First-principles data

r²SCAN gives L21 Ni$_{2}$TiIn a strongest Raman line of 112 cm-1.
r²SCAN predicts that the magnesium niobium oxide Mg$_{3}$Nb$_{6}$O$_{11}$ (P$\bar{3}$m1, trigonal) has a strongest Raman line of 382 cm-1, a strongest Raman line percent of area of 65, a strongest Raman line efficiency of 8000 ×10⁻⁹ per cm per sr, a total Raman efficiency of 12000 ×10⁻⁹ per cm per sr and a mean electronic permittivity of 6.80.
In experiments on MgAl2O4 (Fd-3m), the electronic permittivity is 3 (square of refractive index). r²SCAN predicts that MgAl2O4 (Cmcm) has a strongest Raman line of 698 cm-1, a strongest Raman line percent of area of 26, a strongest Raman line efficiency of 3.5 ×10⁻⁹ per cm per sr, a total Raman efficiency of 13 ×10⁻⁹ per cm per sr and a mean electronic permittivity of 3.09.
r²SCAN gives the calcium lanthanum hafnium oxide CaLa$_{2}$HfO$_{6}$ (R3, rhombohedral) a strongest Raman line of 212 cm-1, a strongest Raman line percent of area of 23, a strongest Raman line efficiency of 120 ×10⁻⁹ per cm per sr, a total Raman efficiency of 510 ×10⁻⁹ per cm per sr and a mean electronic permittivity of 4.16.
r2SCAN+rVV10 and r2SCAN gives tetragonal Cu2MgSiTe4 (I-42m) a strongest Raman line of 150 cm-1, a strongest Raman line percent of area of 56, a strongest Raman line efficiency of 17000 ×10⁻⁹ per cm per sr, a total Raman efficiency of 30000 ×10⁻⁹ per cm per sr and a mean electronic permittivity of 9.25.
r²SCAN predicts that BaCa2(CO3)2F2 (Cmcm) has a strongest Raman line of 1082 cm-1, a strongest Raman line percent of area of 20, a strongest Raman line efficiency of 26 ×10⁻⁹ per cm per sr, a total Raman efficiency of 130 ×10⁻⁹ per cm per sr and a mean electronic permittivity of 2.57.
r²SCAN gives Bi$_{2}$P$_{4}$O$_{13}$ (C2/c, monoclinic) a strongest Raman line of 129 cm-1, a strongest Raman line percent of area of 9, a strongest Raman line efficiency of 54 ×10⁻⁹ per cm per sr, a total Raman efficiency of 570 ×10⁻⁹ per cm per sr and a mean electronic permittivity of 3.10.
r²SCAN gives Na$_{3}$SbO$_{3}$ (I$\bar{4}$3m, cubic) a strongest Raman line of 672 cm-1, a strongest Raman line percent of area of 27, a strongest Raman line efficiency of 120 ×10⁻⁹ per cm per sr, a total Raman efficiency of 420 ×10⁻⁹ per cm per sr and a mean electronic permittivity of 3.23.